Simulation summary

monoclinic HfSe3 in P2_1/m by r2SCAN+rVV10 → shear elastic modulus 24 GPa, Young's modulus of elasticity 61 GPa
Ba3Y2O6 in I4/mmm, (001) surface by the study of adsorption in HSE06+D4 (starting from r2SCAN's structures) → HSE06-D4 Ead of F 0.582 eV
MgZn2Te3 in Imm2 by r2SCAN → net spin moment 0.0 μ_B/atom
orthorhombic La3AgN in Cmcm by HSE06 → calculated electronic band gap 0.0 eV
LaSb3S6 in P21/m by r2SCAN → net spin moment 0.0 μ_B/atom
orthorhombic PbTb2Te4 in Pnma, (001) facet by r2SCAN+rVV10 → specific surface energy 0.5 J/m^2
orthorhombic KCuHf2Se5 in Cmcm by r2SCAN → incompressibility 27 GPa
Eu7Er8VTe16 in R-3m by r2SCAN+rVV10 → V/N 30 Å^3/atom